DFT results

hexagonal LaCl3 [P63/m], (0001) surface, 8.8 Å film | HSE06 | ionization potential: 8.10 eV